Calculations on Al vacancy in AgAlTeSe (I212121) with r2SCAN+rVV10 with HSE06 band edges yield a unpaired electrons (charge +3) of 0.00, a unpaired electrons (charge +1) of 0.00, a unpaired electrons (charge 0) of 1, a unpaired electrons (charge -1) of 0.00, a unpaired electrons (charge -2) of 1 and a unpaired electrons (charge -3) of 0.00.
Calculations on a Mn_Zn center in WZnN2 (P63/mmc) with r2SCAN with HSE06 band edges (remark: Its formation energy is below zero at every Fermi level, so either the crystal takes up this defect in bulk, or a competing phase that would limit it isn't listed) yield a unpaired electrons (charge 0) of 5.
With r2SCAN with HSE06 band edges, we obtain for a V_Y center in YP5O14 (C2/c) (site 4e at 0 0.47 0.25) a unpaired electrons (charge +2) of 1, a unpaired electrons (charge +1) of 0.00, a unpaired electrons (charge 0) of 1, a unpaired electrons (charge -2) of 1 and a unpaired electrons (charge -3) of 0.00.
Calculations on a Ge_Zn center in ZnCdGe2P4 (I-4) with r2SCAN with HSE06 band edges yield a unpaired electrons (charge +2) of 0.00, a unpaired electrons (charge +1) of 1 and a unpaired electrons (charge 0) of 0.00.
With r2SCAN with HSE06 band edges, we obtain for a F_i center in GaBaF5 (P212121) a unpaired electrons (charge +1) of 0.00, a unpaired electrons (charge 0) of 1 and a unpaired electrons (charge -1) of 0.00.
Calculations on interstitial O in hexagonal InGaO3 (P63/mmc) with r2SCAN with HSE06 band edges yield a unpaired electrons (charge +2) of 0.00, a unpaired electrons (charge +1) of 1, a unpaired electrons (charge 0) of 0.00 and a unpaired electrons (charge -2) of 0.00.
Calculations on C on O's site in NiAs-type BaO (P63/mmc) with r2SCAN with HSE06 band edges yield a unpaired electrons (charge -2) of 0.00.
With r2SCAN with HSE06 band edges, we obtain for Fe on Sn's site in BaCu2SnS4 (P3121) (remark: further charges may be stable) a unpaired electrons (charge 0) of 4 and a unpaired electrons (charge -1) of 5.